Simulation summary

SrCaCu4Al6 [P6/mmm]
functional: HSE06 hybrid DFT
remark: doubtful: it includes the strain energy of another functional's geometry
mixing enthalpy with respect to P6/mmm SrCu2Al3 and P6/mmm CaCu2Al3: 1.899 meV atom⁻¹